DFT results

| formula | space group | case | theory | remark | result |
|---|---|---|---|---|---|
| an extra Ni atom in amorphous Zr2Al2O7 | - | charge -1, Fermi level at mid-gap, mean over cells' lowest sites | r2SCAN+rVV10 on r2SCAN geometries | not checked against measurements; a learned potential made the glass; charge or spin leaves the guest in some cells | solution energy relative to bulk Ni 3.67 eV; solution energy (atomic Ni reference) -1.17 eV |
| added cobalt atom in amorphous SiOₓ at x = 1.5 | - | charge +2, Fermi level at mid-gap, mean over cells' lowest sites | HSE06 on r2SCAN geometries | not checked against measurements; the glass is a bond-switching model; this method may prefer other sites | solution energy (atomic Co reference) 1.12 eV |
| HfN | Fm-3m | interstitial Ga | RPBE on r2SCAN geometries | not checked against measurements; it pushes an atom of N off its site | solution energy of Ga relative to bulk Ga 8.14 eV |
| RuO2 | P42/mnm | interstitial sulfur atom (S_i), most stable site, S next to 3 O, host Ru displaced off the lattice sites, S taken from S2 gas | RPBE on rescaled r2SCAN geometries | not checked against measurements; run without spin, though r2SCAN would give the crystal moments | solution energy E_sol excluding zero-point energy 3.18 eV; solution energy with zero-point vibrational energy (ZPVE) evaluated at the r2SCAN level 3.28 eV |
| Al3Sc | Pm-3m | zirconium-for-scandium substitution (Zr_Sc) | optB86b-vdW on r2SCAN geometries | not checked against measurements | defect formation energy of dissolved Zr, chemical potentials fixed by bulk Zr and bulk Sc -0.05 eV |
| TiSi2 | Cmcm | K on Ti's site | optB86b-vdW on r2SCAN geometries | not checked against measurements | defect formation energy of dissolved K, chemical potentials fixed by bulk K and bulk Ti 5.68 eV |
| TiB2 | P6/mmm | hafnium-for-titanium substitution (Hf_Ti) | PBEsol on r2SCAN geometries | not checked against measurements; may not be converged with the cell's size | defect formation energy of dissolved Hf, chemical potentials fixed by bulk Hf and bulk Ti 0.50 eV |
| MoN | Pnma | interstitial argon atom (Ar_i), most stable site, Ar takes a site of N and pushes that atom out, Ar next to 6 Mo and 9 N, host N displaced off the lattice sites, Ar taken from Ar gas | RPBE on rescaled r2SCAN geometries | not checked against measurements; the defect's cell may have distorted, which slightly raises its energy; the small cell strains the interstitial, raising its energy | solution energy E_sol excluding zero-point energy 12.77 eV; solution energy with zero-point vibrational energy (ZPVE) evaluated at the r2SCAN level 12.83 eV |
| WSi2 | I4/mmm | interstitial carbon atom (C_i), most stable site, C taken from diamond | r2SCAN+rVV10 on rescaled r2SCAN geometries | not checked against measurements | solution energy E_sol excluding zero-point energy 4.79 eV |
| TaN | P-6m2 | interstitial chromium atom (Cr_i) | optB86b-vdW on r2SCAN geometries | not checked against measurements | solution energy of Cr relative to bulk Cr 8.46 eV |
| Nb2N | P-31m | interstitial tungsten atom (W_i) | RPBE on r2SCAN geometries | not checked against measurements | solution energy of W relative to bulk W 6.46 eV |
| interstitially incorporated Sb in amorphous Si3N4 | - | charge +1, Fermi level at mid-gap, mean over cells' lowest sites | HSE06 on r2SCAN geometries | not checked against measurements; a learned potential made the glass; the guest binds to a flaw of the glass in some cells | solution energy (atomic Sb reference) 0.54 eV |
| V2AlC | P63/mmc | iridium-for-carbon substitution (Ir_C) | RPBE on r2SCAN geometries | not checked against measurements | solution energy of Ir relative to bulk Ir and diamond 5.04 eV |
| MoP | P-6m2 | interstitial zinc atom (Zn_i) | r2SCAN | not checked against measurements | solution energy of Zn relative to bulk Zn 4.48 eV |
| interstitially incorporated Ag in amorphous InGaZnO4 | - | charge +1, Fermi level at mid-gap, mean over cells' lowest sites | PBEsol on r2SCAN geometries | not checked against measurements; a learned potential made the glass | solution energy relative to bulk Ag 0.16 eV; solution energy (atomic Ag reference) -2.93 eV |
| NiSi2 | Fm-3m | indium-for-silicon substitution (In_Si), rich limits set by the pure elements or spontaneous vacancies, ignoring other compounds | r2SCAN | not checked against measurements | heat of solution of bulk indium at the Ni-rich limit 0.63 eV; heat of solution of bulk indium at the Si-rich limit 0.79 eV |